Simulation summary

Compound, Space group, System, Functional, Result, measured
orthorhombic Zn3As2, "Cmmm, No. 65", -, r²SCAN, formation energy -0.18 eV per atom, Zn3As2 (phase not stated): formation enthalpy -32 kcal/mol (298 K)
chalcopyrite BeGeP2, -, -, "HSE06 with spin-orbit coupling where it matters, at 300 K", density-of-states mass of the electrons in HSE06 0.64 mₑ, -
cubic Zr7MnCo12CuSn7, "F-43m, No. 216", -, PBEsol, density 8.65 g/cm³; energy above competing phases 36 meV/atom; states at Fermi level 0.31 per eV per atom, -
Na2Zn15Al2, R-3m, "wavelength: 633, thickness: 10", PBEsol, least plasma energy over polarisations 5.07 eV; ratio of the second-greatest to the greatest of the three principal plasma energies 1; reflectance at 633 nm 78 %; plasmonic quality −ε1/ε2 at 633 nm 0.89; lightness L* 91; redness a* 0.00, -
NbGa3, I4/mmm, -, r²SCAN, formation energy -0.35 eV per atom, -
Sc4BeB3O2, P-6m2, -, r²SCAN, formation energy -1.68 eV per atom, -
monoclinic Ca2MgZn4ON4, "P2_1/m, No. 11", (001)-oriented surface, r²SCAN, surface energy 0.85 J/m², -
trigonal Hf2CH2, "P-3m1, No. 164", -, r²SCAN, phonon-limited resistivity at 300 K along the best direction in r2SCAN 7.19 μΩ cm; ratio of the highest to the lowest resistivity by direction in r2SCAN 1.03; phonon-limited resistivity at 77 K by Ziman's formula in r2SCAN 0.84 μΩ cm; rise of the phonon-limited resistivity with temperature at 300 K 0.456 % per K; Drude lifetime of the electrons at 300 K in r2SCAN 30.6 fs; plasma energy in r2SCAN 4.69 eV, -
Be3Si6H8F6, C2, -, r²SCAN, density 1.45 g/cm³; energy above competing phases 67 meV/atom; cohesive energy 4.05 eV/atom, -
tetragonal Rb2ZnSnSe4, "I-42m, No. 121", -, DD-r2SCANH with spin-orbit coupling, excess of the least direct gap over the band gap by DD-r2SCANH 0.00 eV, -
monoclinic Cu2Se, "P2_1/c, No. 14", -, r2SCAN+rVV10, shear modulus 19 GPa; Young's modulus 50 GPa, -
SrPb2, P-3m1, -, optB86b-vdW, calculated band gap 0.00 eV, -